harmonic transition-state theory on r2SCAN+rVV10//rev-vdW-DF2 predicts that NH$_3$* → NH$_2$* + H* on Ru(0001) precovered with 2.9 CH$_2$CHCH$_2$/nm² (1.02 nm² cell) (remark: the same calculation in rev-vdW-DF2 missed its lab check on clean surfaces' barriers; any barrier to entering the layer is left out) has a log10 of the unblocked reaction probability per gas-surface encounter at 300 °C (no blocking by the layer) of -3.2.
harmonic transition-state theory on rev-vdW-DF2 predicts that the surface reaction CH$_3$CH$_2$I(ads) → CH$_3$CHI(ads) + H(ads) on Cp-covered Mo(110) (2.3 Cp nm⁻²) (1.75 nm² cell) (remark: this method missed its lab check on clean surfaces' barriers; any barrier to entering the layer is left out; only an estimate, as no saddle converged; may be too fast, as any rise to the separated fragments isn't counted; a reactant or product has no intact minimum; further bonds break past the saddle) has a log10 of the unblocked reaction probability per gas-surface encounter at 300 °C (no blocking by the layer) of 0.0.
harmonic transition-state theory on rev-vdW-DF2 gives the reaction Cu(hfac)(vtms)* → Cu(vtms)* + hfac* on Al-terminated θ-CuAl2(001) precovered with 13.7 H per nm² (1.83 nm² cell, hfac: hexafluoroacetylacetonate, vtms: vinyltrimethylsilane, SiC5H12) (remark: this method missed its lab check on clean surfaces' barriers; the surface itself rearranges; the layer rearranges into a higher form than its reference, and a lower one may exist; may include a further rebuilding of the surface; may be too fast, as any rise to the separated fragments isn't counted) a log10 of the unblocked reaction probability per gas-surface encounter at 300 °C (no blocking by the layer) of 0.0.
harmonic transition-state theory on optB88-vdW//rev-vdW-DF2 gives the reaction Ni(CH2CHCH2)(Cp)* → Ni(Cp)* + CH2CHCH2* on Si-terminated NiSi2(111) precovered with 5.2 I per nm² (1.15 nm² cell) (remark: the same calculation in rev-vdW-DF2 missed its lab check on clean surfaces' barriers; any barrier to entering the layer is left out; may be too fast, as any rise to the separated fragments isn't counted) a log10 of the unblocked reaction probability per gas-surface encounter at 300 °C (no blocking by the layer) of -0.6.
harmonic transition-state theory on optB88-vdW//rev-vdW-DF2 gives the reaction AlCpI2* → AlI2* + (Cp)* on Al-terminated NiAl(100) (remark: the same calculation in rev-vdW-DF2 missed its lab check on barriers) a base-10 logarithm of the reactive sticking coefficient at 300 °C of 0.0.
harmonic transition-state theory on RPBE//rev-vdW-DF2 gives RhH(CO)$_4$* → RhH(CO)$_3$* + CO* on Rh(111) precovered with 9.9 H atoms/nm² (1.01 nm² cell) (remark: may be too fast, as any rise to the separated fragments isn't counted) a log10 of the unblocked reaction probability per gas-surface encounter at 300 °C (no blocking by the layer) of 0.0.
harmonic transition-state theory on r2SCAN+rVV10//rev-vdW-DF2 predicts that the fragmentation of adsorbed SiH$_3$CH$_3$ into adsorbed SiH$_2$CH$_3$ and one hydrogen adatom on the Si-terminated (111) face of C54 TiSi$_2$ precovered with chlorine at an areal density of 10.3 atoms/nm² (1.36 nm² cell) (remark: the same calculation in rev-vdW-DF2 missed its lab check on clean surfaces' barriers; the layer has a lower arrangement that the search missed; the barrier may be too high, as the path starts above the reactants' lowest state; the surface itself rearranges; counts from the reactant's rearranged layer; the top may be too high, as its layer is in a higher form than the reactant's; may include a further rebuilding of the surface) has a log10 of the unblocked reaction probability per gas-surface encounter at 300 °C (no blocking by the layer) of -15.5.
harmonic transition-state theory on optB88-vdW//rev-vdW-DF2 gives the reaction Ir(CH2CHCH2)3* → Ir(CH2CHCH2)2(CH2CHCH)* + H* on Ir(111) precovered with 1.9 CH2CHCH2 per nm² (1.61 nm² cell) (remark: the same calculation in rev-vdW-DF2 missed its lab check on clean surfaces' barriers; any barrier to entering the layer is left out; may be too fast, as any rise to the separated fragments isn't counted) a log10 of the unblocked reaction probability per gas-surface encounter at 300 °C (no blocking by the layer) of -0.9.
harmonic transition-state theory on RPBE//rev-vdW-DF2 predicts that the reaction SiH4* → SiH3* + H* on Si-terminated IrSi(011) (axes b < a < c) precovered with 4.4 PF3 per nm² (1.57 nm² cell) (remark: the saddle is mainly another motion than the bond's breaking) has a log10 of the unblocked reaction probability per gas-surface encounter at 300 °C (no blocking by the layer) of -9.4.
harmonic transition-state theory on optB88-vdW//rev-vdW-DF2 gives cleavage of CO$_2$* into CO* and O* on NiSi(111) with Ni/Si termination and 8.6 preadsorbed CO per nm² (1.16 nm² cell) (remark: the same calculation in rev-vdW-DF2 missed its lab check on clean surfaces' barriers; any barrier to entering the layer is left out) a log10 of the unblocked reaction probability per gas-surface encounter at 300 °C (no blocking by the layer) of -3.0.
harmonic transition-state theory on rev-vdW-DF2 predicts that the reaction CoCp(CO)2* → CoCp(CO)* + CO* on Co/Si-terminated CoSi(100) precovered with 6.4 Cl per nm² (1.56 nm² cell) (remark: this method missed its lab check on clean surfaces' barriers; the barrier may be too high, as the path starts above the reactants' lowest state; any barrier to entering the layer is left out; may be too fast, as any rise to the separated fragments isn't counted) has a log10 of the unblocked reaction probability per gas-surface encounter at 300 °C (no blocking by the layer) of -3.6.
harmonic transition-state theory on rev-vdW-DF2 predicts that the reaction Ti(N(CH3)2)2Cl2* → Ti(N(CH3)2)2Cl* + Cl* on Al-terminated γ-TiAl(110) precovered with 7.3 CH3 per nm² (1.37 nm² cell) (remark: this method missed its lab check on clean surfaces' barriers; the barrier may be far too high, as the path may not begin at the reactant's lowest pose; the surface itself rearranges; counts from the reactant's rearranged layer; any barrier to entering the layer is left out; may be too fast, as any rise to the separated fragments isn't counted) has a log10 of the unblocked reaction probability per gas-surface encounter at 300 °C (no blocking by the layer) of -8.9.
harmonic transition-state theory on rev-vdW-DF2 predicts that the reaction SiH3CH3* → CH3* + SiH3* on Si-terminated CoSi2(111) precovered with 3.4 acac per nm² (1.49 nm² cell, acac: acetylacetonate) (remark: this method missed its lab check on clean surfaces' barriers; the layer has a lower arrangement that the search missed; the surface itself rearranges; the layer rearranges into a higher form than its reference, and a lower one may exist; the barrier may be too low, as DFT didn't follow the whole path) has a log10 of the unblocked reaction probability per gas-surface encounter at 300 °C (no blocking by the layer) of -17.0.
harmonic transition-state theory on optB88-vdW//rev-vdW-DF2 gives Si$_3$H$_8$* → SiH$_3$SiHSiH$_3$* + H* on Br-precovered, Si-terminated tetragonal WSi$_2$(112) (6.4 Br/nm²) (1.24 nm² cell) (remark: the same calculation in rev-vdW-DF2 missed its lab check on clean surfaces' barriers; the layer has a lower arrangement that the search missed; the surface itself rearranges; the layer rearranges into a higher form than its reference, and a lower one may exist) a log10 of the unblocked reaction probability per gas-surface encounter at 300 °C (no blocking by the layer) of -10.0.
harmonic transition-state theory on optB88-vdW//rev-vdW-DF2 predicts that the RhCl3* → RhCl2* + Cl* elementary reaction on Si-terminated MnP-type RhSi ((011) facet, axes b < a < c) with an I precoverage of 8.2 per nm² (supercell area of 1.58 nm²) (remark: the same calculation in rev-vdW-DF2 missed its lab check on clean surfaces' barriers; the saddle has no imaginary mode on a rigid slab; may be too fast, as any rise to the separated fragments isn't counted) has a log10 of the unblocked reaction probability per gas-surface encounter at 300 °C (no blocking by the layer) of 0.0.
harmonic transition-state theory on rev-vdW-DF2 gives Si$_3$H$_8$* → SiH$_3$SiH$_2$* + SiH$_3$* on I-precovered, Si-terminated Mo$_3$Si(110) (5.9 I/nm²) (1.35 nm² cell) (remark: this method missed its lab check on clean surfaces' barriers; the layer rearranges into a higher form than its reference, and a lower one may exist; no saddle, and the path may rise further) a log10 of the unblocked reaction probability per gas-surface encounter at 300 °C (no blocking by the layer) of -17.3.
harmonic transition-state theory on optB88-vdW//rev-vdW-DF2 predicts that SiH$_3$CH$_3$* → CH$_3$* + SiH$_3$* on I-precovered, Si-terminated NbSi$_2$(10$\bar{1}$2) (5.2 I/nm²) (1.53 nm² cell) (remark: the same calculation in rev-vdW-DF2 missed its lab check on clean surfaces' barriers; the surface itself rearranges; the layer rearranges into a higher form than its reference, and a lower one may exist; a lower path, on which other bonds change too, may exist) has a log10 of the unblocked reaction probability per gas-surface encounter at 300 °C (no blocking by the layer) of -19.2.
harmonic transition-state theory on RPBE//rev-vdW-DF2 predicts that SiCl$_4$* → SiCl$_3$* + Cl* on Br-precovered, Si-terminated tetragonal MoSi$_2$(112) (6.5 Br/nm²) (1.24 nm² cell) (remark: the layer has a lower arrangement that the search missed; the surface itself rearranges; the layer rearranges into a higher form than its reference, and a lower one may exist; may be too fast, as any rise to the separated fragments isn't counted) has a log10 of the unblocked reaction probability per gas-surface encounter at 300 °C (no blocking by the layer) of -35.7.
harmonic transition-state theory on optB88-vdW//rev-vdW-DF2 predicts that the reaction AlH3(N(CH3)3)* → AlH2(N(CH3)3)* + H* on Al-terminated Al3Ta(110) precovered with 8.6 CH3O per nm² (1.4 nm² cell) (remark: the same calculation in rev-vdW-DF2 missed its lab check on clean surfaces' barriers; the layer has a lower arrangement that the search missed; the surface itself rearranges; the layer rearranges into a higher form than its reference, and a lower one may exist; any barrier to entering the layer is left out; only an estimate, as no saddle converged; may be too fast, as any rise to the separated fragments isn't counted) has a log10 of the unblocked reaction probability per gas-surface encounter at 300 °C (no blocking by the layer) of -6.1.
harmonic transition-state theory on r2SCAN+rVV10//rev-vdW-DF2 gives the reaction ScCp2Cl* → ScCpCl* + (Cp)* on Al/Sc-terminated Al3Sc(111) precovered with 10.3 H per nm² (2.03 nm² cell) (remark: the same calculation in rev-vdW-DF2 missed its lab check on clean surfaces' barriers; any barrier to entering the layer is left out; DFT didn't follow the whole path; may be too fast, as any rise to the separated fragments isn't counted) a log10 of the unblocked reaction probability per gas-surface encounter at 300 °C (no blocking by the layer) of -5.4.
harmonic transition-state theory on r2SCAN+rVV10//rev-vdW-DF2 predicts that dissociation of adsorbed SiH$_4$ into SiH$_3$* and H* on the Ru/Si-terminated (110) surface of CsCl-type RuSi at a Cl precoverage of 8.2 nm⁻² (0.97 nm² cell) (remark: the same calculation in rev-vdW-DF2 missed its lab check on clean surfaces' barriers; the layer has a lower arrangement that the search missed; the surface itself rearranges; the layer rearranges into a higher form than its reference, and a lower one may exist; the search may have missed a lower arrangement of the layer; any barrier to entering the layer is left out) has a log10 of the unblocked reaction probability per gas-surface encounter at 300 °C (no blocking by the layer) of -1.6.
harmonic transition-state theory on RPBE//rev-vdW-DF2 predicts that the reaction AlH3(N(CH3)3)* → AlH2(N(CH3)3)* + H* on Al-terminated Al3Ti(110) precovered with 10.0 Cl per nm² (1.4 nm² cell) (remark: the layer has a lower arrangement that the search missed; the surface itself rearranges; the layer rearranges into a higher form than its reference, and a lower one may exist; may include a further rebuilding of the surface; any barrier to entering the layer is left out; no saddle, and the path may rise further; may be too fast, as any rise to the separated fragments isn't counted) has a log10 of the unblocked reaction probability per gas-surface encounter at 300 °C (no blocking by the layer) of -13.2.